Computed values

According to MACE-MPA-0 (machine-learned potential), a substitutional germanium impurity at the zinc site in chalcopyrite zinc silicon diarsenide (1 in 10) has a ΔE_sub of 0.96 eV.
According to DFT (PBEsol), Cl substituting for S (site 1 of 2) in a sheet of TiS2I2 (1 in 12) has a ΔE_sub of 0.40 eV.
At the r2SCAN meta-GGA level, a substitutional aluminum impurity at the boron site in silver tetracyanoborate (AgBC₄N₄) (P4̄3m, no. 215) (1 in 4) shows a ΔE_sub of -0.09 eV.
According to r2SCAN+rVV10, a substitutional palladium impurity at the silver site (8-fold site) in Sr-Ag-Zn compound SrAg₄Zn (P6̄m2, no. 187) (1 in 24) has a ΔE_sub of -0.66 eV.
According to r2SCAN meta-GGA, a substitutional hafnium impurity at the yttrium site (5-fold site) in Y₅Co₂Si (yttrium cobalt silicide) (Fmmm, no. 69) (1 in 20) (remark: doubtful: it includes the strain energy of another functional's geometry) has a ΔE_sub of 0.29 eV.
At the DFT (PBEsol) level, a substitutional selenium impurity at the bromine site (site 2 of 2) in TaRb₂F₂Br₄ (C2/m, no. 12) (1 in 16) shows a ΔE_sub of 0.40 eV.
According to r2SCAN meta-GGA, a substitutional molybdenum impurity at the nickel site in L12 Ni₃Mn (Pm3̄m, no. 221) (1 in 24) (remark: doubtful) has a ΔE_sub of 1.09 eV.
According to DFT (PBEsol), F substituting for O (site 1 of 3) in Sr2CoReO6 (P21/c) (1 in 24) (remark: not the ground state) has a ΔE_sub of -0.30 eV.
According to r2SCAN meta-GGA, a substitutional bismuth impurity at the germanium site in La₃GeS₂ (P3̄m1, no. 164) (1 in 4) has a ΔE_sub of -0.25 eV.
At the r2SCAN+rVV10 level, a substitutional manganese impurity at the ruthenium site in full-Heusler GaRu₂V (1 in 16) shows a ΔE_sub of 0.90 eV.
At the r2SCAN+rVV10 level, a substitutional fluorine impurity at the oxygen site (3-fold site) in SrCu₂O₃ (strontium copper oxide) (Cmmm, no. 65) (1 in 18) shows a ΔE_sub of -1.07 eV.
According to r2SCAN+SOC, a substitutional silicon impurity at the aluminum site (site 2 of 5) in Mg-La-Al compound MgLa₂Al₇ (P4̄m2, no. 115) (1 in 28) has a ΔE_sub of 0.50 eV.
According to MS1, a substitutional sulfur impurity at the tellurium site in SbTeBr (P3m1, no. 156) (1 in 9) (remark: doubtful: it includes the strain energy of another functional's geometry) has a ΔE_sub of 0.02 eV.
According to DFT (PBEsol), Se substituting for Cl in Ba2H2O2ClI (P3m1) (1 in 4) has a ΔE_sub of 3.36 eV.
According to HSE06 hybrid DFT, a substitutional germanium impurity at the phosphorus site in VCsP₂S₇ (C2, no. 5) (1 in 6) has a ΔE_sub of 0.68 eV.
According to DFT (PBEsol), a substitutional magnesium impurity at the zinc site in chalcopyrite ZGP (I4̄2d, no. 122) (1 in 8) has a ΔE_sub of -0.14 eV.
According to DFT (PBEsol), a substitutional tin impurity at the magnesium site (site 1 of 2) in Ba-Sr-Mg compound Ba₅SrMg₄ (P4/mmm, no. 123) (1 in 16) (remark: doubtful) has a ΔE_sub of -1.23 eV.
At the PET-OMat-S (machine-learned potential) level, a substitutional rhodium impurity at the zinc site in indium gallium zinc oxide (InGaZnO₄) (R3m, no. 160) (1 in 7) shows a ΔE_sub of 3.87 eV.
At the DFT-LDA level, Pb substituting for Au in Ca2AuAg (Fm-3m) (1 in 8) (remark: doubtful: it includes the strain energy of another functional's geometry) shows a ΔE_sub of 0.36 eV.
According to PET-OMAD-S (machine-learned potential), a substitutional zinc impurity at the aluminum site (site 2 of 3) in In₂GaAl₃As₆ (indium gallium aluminum arsenide) (P1, no. 1) (1 in 12) has a ΔE_sub of 0.74 eV.
At the DFT (PBEsol) level, a substitutional aluminum impurity at the platinum site (site 1 of 5) in Nb-Pt-Zn compound NbPt₁₂Zn₃ (P4/mmm, no. 123) (1 in 24) shows a ΔE_sub of -0.16 eV.
At the SOGGA11 level, a substitutional lutetium impurity at the yttrium site (15-fold site) in Y₅Sb₃ (yttrium antimonide) (P6₃/mcm, no. 193) (1 in 20) shows a ΔE_sub of 0.36 eV.
At the PET-OMAD-S (machine-learned potential) level, a substitutional silver impurity at the rhodium site in Mg-Rh-In compound MgRh₂In (Fm3̄m, no. 225) (1 in 16) shows a ΔE_sub of 0.56 eV.
At the rMS-RPBEl level, Be substituting for Ni in NiSi2 (Fm-3m) (1 in 8) shows a ΔE_sub of 2.14 eV.
At the DFT (PBEsol) level, a substitutional phosphorus impurity at the selenium site in Sn₃Ge₄SeTe₆ (R3m, no. 160) (1 in 4) shows a ΔE_sub of 0.88 eV.
At the DFT-LDA level, As substituting for Mo in BaMoO4 (C2/c) (1 in 4) (remark: doubtful: it includes the strain energy of another functional's geometry) shows a ΔE_sub of 5.53 eV.
According to r2SCAN meta-GGA, a substitutional mercury impurity at the aluminum site (site 1 of 2) in Ta-Ru-Al compound Ta₂Ru₅Al₃ (P1̄, no. 2) (1 in 9) (remark: doubtful) has a ΔE_sub of 3.46 eV.
According to r2SCAN meta-GGA, a substitutional zinc impurity at the nickel site in Zr₂Pt₃NiSi₄ (zirconium platinum nickel silicide) (P4̄m2, no. 115) (1 in 4) has a ΔE_sub of 0.92 eV.
At the SevenNet-0 (machine-learned potential) level, a substitutional bismuth impurity at the tin site in dicalcium stannate (Ca₂SnO₄) (Imma, no. 74) (1 in 4) shows a ΔE_sub of 2.19 eV.
According to r2SCAN+rVV10, a substitutional phosphorus impurity at the oxygen site (site 1 of 14) in lanthanum pyrosilicate (La₂Si₂O₇) (P1, no. 1) (1 in 28) (remark: doubtful: it includes the strain energy of another functional's geometry) has a ΔE_sub of 6.80 eV.
At the DFT-LDA level, a substitutional platinum impurity at the cobalt site (next to 7 Si) in Ru₃Co₅Si₈ (ruthenium cobalt silicide) (R3, no. 146) (1 in 10) (remark: doubtful: it includes the strain energy of another functional's geometry) shows a ΔE_sub of 0.41 eV.
At the HSE06 hybrid DFT level, Cr substituting for Nb in Nb (Im-3m) (1 in 32) shows a ΔE_sub of 1.37 eV.